First-principles data

* indium zinc oxide (amorphous, 2 In per 1 Zn), In atom (with a share of the trapped electrons; neighbours O at 2.12, 2.14, 2.21, 2.21 and 2.38 Å; nearest metal In at 2.81 Å; 4.39 Å from the defect) at interstitial H (charge -1; as a hydroxyl; nearest metals In at 2.4 Å, In at 2.5 Å, In at 2.6 Å, Zn at 2.6 Å and In at 2.9 Å): HSE06 ΔSCF on r2SCAN geometries (remark: not checked against measurements; a learned potential made the glass; the structure isn't a minimum in HSE06; it may ionize in a larger cell; metals trap two of the electrons, and in HSE06 such forms are almost never as stable as charge +1; includes a lasting rearrangement of the glass; without the cell's charged background, about 0.2 eV higher per unit of positive charge) ΔBE(In 3d) relative to the In mean in the defect-free film -0.79 eV
* indium gallium oxide (amorphous, 1 In per 1 Ga), In atom (with a share of the trapped electrons; neighbours O at 2.09, 2.22, 2.24 and 2.27 Å; nearest metal Ga at 2.66 Å; 2.82 Å from the defect) at an O vacancy holding one H (charge -1; as H on metal; the missing O was bonded to 1 In and 2 Ga; nearest metals Ga at 2.0 Å, Ga at 2.2 Å, In at 2.3 Å, In at 2.8 Å and In at 3.5 Å): LAK ΔSCF on r2SCAN geometries (remark: not checked against measurements; a learned potential made the glass; metals trap two of the electrons, and in HSE06 such forms are almost never as stable as charge +1; includes a lasting rearrangement of the glass; without the cell's charged background, about 0.2 eV higher per unit of positive charge) ΔBE(In 3d) relative to the In mean in the defect-free film -0.26 eV
* indium zinc oxide (amorphous, 5 In per 1 Zn), In atom (neighbours O at 2.07, 2.13, 2.18 and 2.19 Å; H at 1.85 Å; nearest metal In at 3.15 Å; 1.85 Å from the defect) at an O vacancy holding two H (charge 0; as two H on metals; the missing O was bonded to 3 In; nearest metals In at 2.0 Å, In at 2.1 Å, In at 2.2 Å, In at 3.3 Å and Zn at 3.3 Å): LAK ΔSCF on r2SCAN geometries (remark: not checked against measurements; a learned potential made the glass) ΔBE(In 3d) relative to the In mean in the defect-free film 0.42 eV
* amorphous In-Ga oxide (In:Ga = 2:1), In atom (with a share of the trapped electrons; neighbours O at 2.09, 2.23, 2.31 and 2.49 Å; nearest metal Ga at 3.34 Å; 3.39 Å from the defect) at interstitial H (charge -1; as a hydroxyl; nearest metals Ga at 2.6 Å, In at 2.7 Å, In at 2.7 Å, In at 2.8 Å and Ga at 3.0 Å): r2SCAN ΔSCF (remark: not checked against measurements; a learned potential made the glass; it may ionize in a larger cell; metals trap two of the electrons, and in HSE06 such forms are almost never as stable as charge +1; without the cell's charged background, about 0.2 eV higher per unit of positive charge) ΔBE(In 3d) relative to the In mean in the defect-free film -1.06 eV
* amorphous 3:2:1 indium-gallium-zinc oxide, In atom (neighbours O at 2.08, 2.11, 2.13, 2.31 and 2.41 Å; H at 1.94 Å; nearest metal In at 3.12 Å; 1.94 Å from the defect) at an O vacancy holding two H (charge +2; as one H on metal and a hydroxyl; the missing O was bonded to 3 In and 1 Ga; nearest metals In at 2.1 Å, In at 2.2 Å, Ga at 2.4 Å, In at 2.4 Å and Ga at 3.7 Å): r2SCAN ΔSCF (remark: not checked against measurements; a learned potential made the glass; without the cell's charged background, about 0.2 eV higher per unit of positive charge) ΔBE(In 3d) relative to the In mean in the defect-free film 0.15 eV